Calculated properties

At the r²SCAN level, B on Ga's site next to interstitial Be in wurtzite GaN (P63mc) (charge 0, C1 but nearly Cs symmetry, local vibrational mode: the 2nd highest of 13) shows a kinetic energy distribution (KED) fraction for the B atom in the defect of 0.64, a mode kinetic energy fraction on N at 1.52 Å from the defect B atom (higher value of 2 such neighbors) of 0.16, a fraction of the mode's kinetic energy on an N atom 1.52 Å from the defect's B (smaller fraction of 2 such atoms) of 0.15 and an angle between the c axis and the displacement of the defect B atom of 90 deg.

According to DD-RSH-CAM, Ru on Al's site in Ga7AlAs8 (F-43m) (an ordered alloy) has a nearest-neighbour Ru–As distance, charge state +1 of 2.36 Å, a Ru off-site displacement, q = +1 of 0.05 Å, a nearest-neighbour Ru–As distance, charge state 0 of 2.37 Å, a Ru off-site displacement, q = 0 of 0.03 Å, a nearest-neighbour Ru–As distance, charge state -1 of 2.38 Å and a Ru off-site displacement, q = -1 of 0.06 Å.

According to GGA-PBEsol, the band of the Si-O stretch of OH bonded to Si (mixed with the bend of OH bonded to Si; motion of the slab's own bonds; 8 modes per cell) at the reacting site after the step O-SiMe3* + AlCl3 → O-AlCl2* + SiMe3Cl (earlier: SiMe3(NMe2) binds at O-H and loses NMe2 as HNMe2) on α-cristobalite SiO2(101) with 4.9 single silanols per nm² (1.6 nm² cell) (remark: such values missed their lab check in r2SCAN+rVV10; the product may have lower forms) has an intensity-weighted mean harmonic frequency of 921 1/cm.

According to rev-vdW-DF2, an ordered monolayer of the carboxylic acid C7HF5O2 (R-COOH → RCOO* + H*, R = pentafluorophenyl, H* on a surface anion) on clean monoclinic HfO2(-111) (3.44 molecules/nm², 3 per cell) (remark: not checked against measurements) has a reaction energy per molecule relative to the uncoated surface and gas-phase molecules (negative = favorable) of -2.79 eV and a ΔE_rxn per unit area (vs uncoated surface + gas, negative if exothermic) of -9.6 eV/nm².

At the LDA level, a SrZrO3/BaZrO3 superlattice (perovskite structure, (111) orientation) (3/1 periodicity in cation planes, stress-free cell, space group P21, pseudocubic frame with a ≤ b ≤ c) (remark: the same calculation in PBEsol on the r2SCAN+rVV10 structure missed its lab check) shows an optical dielectric constant along the a axis of 4.72, a high-frequency dielectric constant along b of 4.75 and an electronic (ion-clamped) permittivity along c of 4.75.

At the RPBE level, a Zr adatom on Al(111) (remark: the same calculation in r2SCAN+rVV10 missed its lab check on barriers) shows a lowest-barrier direction's hop activation energy of 0.089 eV.

According to r²SCAN, an In atom (bonded to 6 O; 3.97 Å from the defect) at an O vacancy (charge 0; the missing O was bonded to 2 In and 1 Ga; nearest metals In at 1.9 Å, In at 2.1 Å, Ga at 2.1 Å, In at 3.4 Å and In at 3.5 Å) in amorphous InGaO_x (In/Ga = 3/1) (remark: not checked against measurements; a learned potential made the glass; it may ionize in a larger cell; with the core hole its sign may differ) has a ΔEB(In 1s, initial state) with respect to the pristine-film In average of -0.09 eV and a ΔEB(In 1s, initial state) with respect to the same site in the defect-free cell of 0.04 eV.

At the r²SCAN level, Mn migration by the vacancy mechanism in Ru2Al3 (I4/mmm) (on Ru's site, paired with a vacancy of Ru) shows a magnetic moment of Mn at the transition state of 3.43 μ_B, a relaxation volume at the saddle point of 6.6 Å3, a minimum Mn-Al distance at the transition state of 2.65 Å and a minimum Mn-Ru distance at the transition state of 2.88 Å.

According to harmonic transition-state theory on RPBE//rev-vdW-DF2, the reaction Al(C2H5)3* → Al(C2H5)2* + C2H5* on Al-terminated RuAl(100) precovered with 2.5 (EtCp) per nm² (cell cross-section 1.61 nm^2) (remark: the barrier may be far too high, as the path may not begin at the reactant's lowest pose; the layer rearranges into a higher form than its reference, and a lower one may exist; the search may have missed a lower arrangement of the layer; no saddle, and the path may rise further; may be too fast, as any rise to the separated fragments isn't counted; the reactant is unbound in this method, so this means little) has a log₁₀ of the forward rate constant kf (s⁻¹) at 200 °C of -5.0, a log₁₀ of the forward rate constant kf (s⁻¹) at 300 °C of -2.2 and a log₁₀ of the forward rate constant kf (s⁻¹) at 400 °C of -0.3.

According to HSE06 on r2SCAN geometries, an O atom (bonded to 1 Ga and 3 Zn; 3.42 Å from the defect) at an O vacancy holding two H (charge +2; as one H on metal and a hydroxyl; the missing O was bonded to 1 Ga and 3 Zn; nearest metals Zn at 1.7 Å, Zn at 2.0 Å, Zn at 2.9 Å, Ga at 3.0 Å and Zn at 3.1 Å) in amorphous GaZnO_x (Ga/Zn = 1/2) (remark: such values missed their lab check; a learned potential made the glass; includes a lasting rearrangement of the glass) has a ¹⁷O C_Q of -2.03 MHz.

At the r²SCAN level, Os diffusing by the vacancy mechanism in MoN (Pnma) (on the Mo site, paired with a V_Mo, axes b < c < a) shows a Bader charge of Os in the lowest-energy configuration of 1.13 e, a magnetic moment of the osmium atom in the minimum-energy configuration of 0 μ_B, a relaxation volume Ω_rel of the lowest-energy state of -6.0 Å3, a shortest Os–N interatomic distance in the most stable configuration of 2.08 Å and a shortest Os–Mo interatomic distance in the most stable configuration of 2.68 Å.

According to DD-r2SCAN, a substitutional Br impurity at the O site in β-Ga2O3 (3-fold Ga-coordinated O site, mean distance 1.91 Å, total magnetic moment 0 μB for q = +3 and 1 μB for q = +2) (remark: one charge is never the lowest (negative U); the host also self-traps holes; such values missed their lab check) has an E_abs for hole photoemission to the valence band from q = +3 (vertical) of 3.97 eV.

According to rev-vdW-DF2//r2SCAN+rVV10, the etch step (*Ge)2(*SiCl)SiCl + Cl(g) → (*Ge)(*SiCl)SiCl2 + *Ge• (Cl• breaking the Si-Ge back bond, from the Si side; Ge in place of two of the site's Si neighbours) on Si(100)-(2×1) passivated with one Cl per dimer atom (two per dimer) (1.18 nm^2 surface supercell) (remark: r2SCAN+rVV10 missed its lab check on barriers; its electronic state is in doubt; semilocal DFT tends to lower or remove radicals' barriers; the saddle covers only part of the step; the saddle may be that of another motion) has an energy barrier of the back reaction from an intermediate of 1.26 eV.

According to HSE, an N atom (bonded to 1 Si at 1.76 Å and 3 Ga at 1.98 to 2.04 Å; bonded to the added Si; 1.4 Å into the GaN from the interface at the Ga face (0001) of GaN) at a Ga dangling bond (backed by three N) with Si in place of the Ga (charge +1; spin moment 1 μB; 0.9 Å into the GaN from the interface at the Ga face (0001) of GaN) in a stack of SiO2/GaN system (polar GaN orientations) (remark: one small model of the interface) has a q_N (IAO, ground state) of -0.90 e.

According to HISS, an O vacancy near the SiO2/Si0.75Ge0.25(110) interface, with Si0.75Ge0.25 strained to Si (0.1 Å into the Si0.75Ge0.25 from interface 1, total charge 0, reaction: Si-Si + H2O → Si-OH + H-Si) (remark: one path at one site in one model; an end point may not be fully relaxed; not checked against measurements) has an ETS − EIS of 1.64 eV, a barrier height for the reverse reaction of 2.27 eV and a reaction energy, ΔE of -0.63 eV.

According to binary-encounter-Bethe (BEB) theory on Hartree-Fock orbitals with an ωB97M-V threshold, gaseous PH2(OtBu) (name: (tert-butoxy)phosphine) (remark: this method missed its lab check) has a maximum total ionisation cross section by electron impact of 15.5 Å².

According to harmonic transition-state theory on RPBE//rev-vdW-DF2, the reaction AlH(CH3)2* → AlH(CH3)* + CH3* on Al-terminated Al3Ta(110) precovered with 7.2 Br per nm² (1.4 nm² cell) (remark: the layer has a lower arrangement that the search missed; the surface itself rearranges; counts from the reactant's rearranged layer; the top may be too high, as its layer is in a higher form than the reactant's; may include a further rebuilding of the surface; any barrier to entering the layer is left out) has a log10 of the reactive sticking probability at 300 °C, assuming no blocking by the layer of -12.7.

At the r²SCAN level, a Sn–vacancy defect pair (Sn_In–Vac_In) in zinc-blende InP (charge -2, atom: Sn with 4 P at 2.49 to 2.55 Å, part of the defect) shows a ground-state Bader charge of Sn of 0.97 e.

According to PBEsol on HSE06 geometries, an interstitial Ti atom in zinc-blende GaAs (F-43m) (charge +1, spin 3/2, about Td symmetry, nucleus: Ti with 4 Ga at 2.63 Å and 6 As at 2.85 Å, part of the defect and with the most spin) has an atomic spin population (Voronoi partitioning) of 1.830 electrons.

At the r2SCAN with half a core hole level, an O atom (neighbours Ga at 1.81 Å (which has 4 O), Ga at 1.92 Å (5 O), Zn at 1.94 Å (4 O)) in amorphous GaZnO_x (Ga/Zn = 1/1) (pristine structure from quench run 3, 1 eV line broadening, absolute energy scale set by the measured peak of ZnO) (remark: not checked against measurements; a learned potential made the glass) shows a maximum cross-section σ_max of the 1st of 3 O K-edge absorption peaks of 1.16 Mb, an O K-edge XANES peak height (absolute cross section, 2nd of 3 peaks) of 0.97 Mb and an O K-edge NEXAFS cross section at the 3rd of 3 maxima of 0.96 Mb.

At the r²SCAN level, helium trapped by the silicon vacancy in TiSi2 (Cmcm) (lowest-energy Si site, He coordinated by 6 Ti and 6 Si) (remark: rough, from a coarse k-mesh) shows a relaxation volume of 0.8 Å3.

According to HSE, Al on B's site next to B on N's site in h-BN (P63/mmc) (at the measured lattice, charge +3, spin 1/2, about Cs symmetry, nucleus: Al with 3 N at 1.98 to 1.99 Å and 1 B at 2.13 Å, part of the defect, 2.13 Å from the atom with the most spin) (remark: the isotropic part lacks core polarization) has an isotropic hyperfine parameter a for ²⁷Al of 180 MHz and a ²⁷Al dipolar hyperfine coupling b (A∥ = a_iso + 2b) of 6.07 MHz.

At the r²SCAN level, an O atom (bonded to 2 Ga and 1 Zn; 2.73 Å from the defect) at interstitial H (charge -1; as H on metal; nearest metals Ga at 1.5 Å, Ga at 2.7 Å, Ga at 2.8 Å, Ga at 3.2 Å and Zn at 3.3 Å) in amorphous InGaZnO4 of low density (5.53 g/cm³) (remark: not checked against measurements; a learned potential made the glass; usually not the lowest form at this charge; includes a lasting rearrangement of the glass; without the cell's charged background, about 0.2 eV higher per unit of positive charge; with the core hole its sign may differ) shows a ΔEB(O 1s, initial state) with respect to the pristine-film O average of -0.18 eV and a ΔEB(O 1s, initial state) with respect to the same site in the defect-free cell of -0.22 eV.

At the r2SCAN-D4/SMD//B3LYP-D4 with 12 explicit outer waters level, the uptake of one C2H5NO2 by [Ge(OH)5]⁻ in water, releasing 2 H2O and forming [Ge(C2H3NO2)(OH)3]⁻ (ligand, in any protonation state: acetohydroxamate) (remark: not checked against measurements, and ωB97M-V/SMD's mean absolute error on binding constants is 2.5 log units) shows a base-10 logarithm of the equilibrium constant at 25 °C of 5.4.